{"compound": "RhCl(CO)₂ + SiH(CH₃)₃ → RhH(CO)₂ + SiCl(CH₃)₃ (gas-phase ligand exchange)", "method": "PW6B95-D3(BJ)//ωB97X-D3(BJ)", "remark": "not checked against measurements", "ΔH_TS (298 K, singlet, step 1 of 2, vs. separated reactants) [kJ mol⁻¹]": -89.7}
{"compound": "polar orthorhombic (Pca21) HfO₂ with Ca on 6.25% of the cation sites and Mo on 6.25% of the cation sites", "system": "zero external stress, one special quasi-random Hf₂₈Ca₂Mo₂O₆₄ cell, domain-wall-free switching with interchange of the spacer and polar layers", "method": "LDA", "remark": "not checked against measurements", "end-point energy difference of the switching path (final minus initial) at fixed dopant arrangement [meV per formula unit]": -3.4, "P_s = ΔP/2 along the c axis [μC/cm²]": 56.9}
{"compound": "reaction Ni(dmap)2* → Ni(CH3N(CH2)CH2CH(CH3)O)(dmap)* + H* on Ni(111)", "system": "dmap: 1-dimethylamino-2-propoxide", "method": "optB88-vdW//rev-vdW-DF2", "remark": "this method puts whole depositions too far uphill", "reaction energy for separately adsorbed reactants and products [eV]": -0.21}
{"compound": "molybdenum–lutetium neutral-atom pair in isolation", "system": "classical trajectories on the repulsive branch of the lowest potential curve found, at the stated c.m. energy", "method": "scalar-relativistic CCSD(T)", "remark": "not checked against measurements; less sure, as one determinant describes the pair poorly", "diffusion cross section at 100 eV [Å²]": 4.70, "diffusion cross section at 300 eV [Å²]": 3.13, "diffusion cross section at 1000 eV [Å²]": 1.85, "diffusion cross section at 3000 eV [Å²]": 1.04}
{"compound": "Ti(CH₃)Cl₃(ads) on the mixed Si–Ti termination of C54-TiSi₂(131) (unit cell edges a < b < c)", "method": "rev-vdW-DF2", "remark": "some starts fell apart, so it may be short-lived", "nearest surface Si distance from adsorbate Ti [Å]": 2.59, "shortest Ti-Ti bond length at the adsorbate/surface interface [Å]": 2.87, "nearest surface Ti distance from adsorbate C [Å]": 2.37, "nearest surface Ti distance from adsorbate Cl [Å]": 2.36, "Ti–C bond length in the adsorbate [Å]": 2.28, "longest C-H bond length in the adsorbate [Å]": 1.12}
{"compound": "reaction Hacac* → acac* + H* on Ru/Si-terminated CsCl-type RuSi(110)", "system": "Hacac: acetylacetone (enol), acac: acetylacetonate", "method": "r2SCAN+rVV10//rev-vdW-DF2", "remark": "not checked against measurements", "reaction energy for separately adsorbed reactants and products [eV]": -0.20}
{"compound": "Al,Ga-codoped polar orthorhombic (Pca2_1) ZrO₂ with Al on 3.12% and Ga on 3.12% of the cation sites and compensating vacancies on 1.56% of the O sites", "system": "zero stress, one Zr₃₀AlGaO₆₃ special quasirandom structure (SQS)", "method": "HSE", "remark": "not checked against measurements", "unit-cell parameter a [Å]": 5.264, "b-axis lattice constant [Å]": 5.042, "lattice constant c [Å]": 5.072}
{"compound": "amorphous InGaZnO4 of low density (5.53 g/cm³)", "system": "Ga atom (bonded to 4 O at 1.82 to 1.87 Å) (the lower in coupling of 2 such), defect-free, quenched sample 2", "method": "r2SCAN with semicore states", "remark": "such values missed their lab check; a learned potential made the glass; the sign means little, as η is near 1", "gallium-71 quadrupolar coupling C_Q [MHz]": -20.2}